Within PET-OMat-S (machine-learned potential), NbRu3Si2 in P4/mmm is found to have an E_form of -0.5 eV/atom.
Within HSE06, lead sulphide in P2_1/m, #11 (at p = 1.5 GPa) is found to have a theoretical lowest direct band-gap energy E_dir of 1.279 eV. Experimentally, PbS (rocksalt, Fm-3m) at ambient pressure has a smallest direct gap of 0.41 eV (300 K).
MoCuAl2 in P4/mmm, #123 was studied in TM, where its volume per atom equals 14 Å^3/atom.
Within PBEsol, Cs2RbTlCl4 in I4/mmm, #139 is found to have a ⟨ε_∞⟩ of 2.884, a directionally averaged long-wavelength refractive index of 1.698 and a n_e − n_o of -0.016.
Sr2FeO2F2 in I4/mmm, #139 (-1.2% [110] uniaxial strain) was studied in optB88-vdW, where its density of states within about 0.2 eV of the Fermi energy equals 0.341 states/eV per atom, its spin polarization near E_F equals -75.90 % and its maximum local spin moment equals 2.903 μ_B.
Within TM, ScTi2Zn6 in P6/mmm, #191 is found to have a volume per atom of 15 Å^3/atom.
BVO4 in I4_1/amd, #141 was studied in HSE06, where its theoretical energy band gap equals 2.4 eV.
PtIrSi in F-43m, #216 was studied in PET-OMAD-S (machine-learned potential) (remark: without LO-TO splitting), where its highest Γ-point phonon frequency equals 368 cm^-1.
zinc tin antimonide in I-42d, #122 (+1.2% (001) biaxial strain) was studied in r2SCAN (remark: doubtful: the gap is so narrow that the bands may be crossed or inverted), where its theoretical lowest direct band-gap energy E_dir equals 0.038 eV. Measurements on unstrained ZnSnSb2 (chalcopyrite, I-42d) find a band gap of 0.4 eV (298 K).
W2Nb2CN3 in Amm2 was studied in PBEsol, where its Debye temperature from elastic wave velocities equals 683.3 K.
Within PET-MAD-S 1.6 (machine-learned potential), Ba2CaNbO6 in C2/m (-4.5% uniaxial strain along [100], other dimensions held) is found to have an E(ε) − E(0) of 19.81 meV atom⁻¹ and a uniaxial stress (+ tensile, − compressive) of -9.621 GPa.
V2PdN in R3m, #160 was studied in HSE06, where its density of states within about 0.2 eV of the Fermi energy equals 0.421 states/eV per atom and its mean magnitude of the group velocity on the Fermi surface equals 4.213 10⁵ m/s.
palladium(IV) oxide in P-3m1, #164 was studied in LDA+U, where its orientationally averaged effective hole mass (harmonic average) equals 2.967 m0.
Ge3Si11 in R3m, #160 was studied in r2SCAN, where its a-axis length equals 3.880 Å, its length of lattice vector c equals 66.50 Å, its density equals 3.027 g/cm^3 and its mean nearest-neighbor separation equals 2.364 Å.
Sr3GeO5 in P-43m was studied in HSE06, where its density equals 4.629 g/cm^3, its mean nearest-neighbor separation equals 2.110 Å, its a-axis length equals 5.302 Å and its avg. NN distance at the Sr site (6 neighbors) equals 2.571 Å.
Within EAM (force field), TaW5 in Cmmm (-2.4% uniaxial strain along [001]) (remark: without LO-TO splitting) is found to have a highest Γ-point phonon frequency of 237 cm^-1.